Calculated properties

| compound | case | functional | remark | parent-crystal ΔE vs. bulk monoclinic (P21/c) [meV per cation] |
|---|---|---|---|---|
| freestanding (111)-oriented HfO2 thin film 5 cation layers thick, cut from the ferroelectric orthorhombic Pca2_1 phase | polar along c, each face carrying 2 × 2 F in place of 2 O per 45 Å² | PBEsol on r²SCAN+rVV10 geometries | not checked against measurements | 60.0 |
| freestanding (001)-oriented ZrO2 thin film 8 cation layers thick, cut from the ferroelectric orthorhombic Pca2_1 phase | polar along c, both faces bare and identified by their as-cleaved polarity | HSE06 on r²SCAN+rVV10 geometries | not checked against measurements | 62.7 |
| antipolar o-Hf0.5Zr0.5O2 (011) film (Pbca, freestanding, 5 cation layers thick) | orientation given in the axes of a 10.0 × 5.2 × 5.1 Å cell, Hf planes alternating with Zr planes, both faces clean | one-shot HSE06 on r²SCAN+rVV10 orbitals and geometries | not checked against measurements | 54.8 |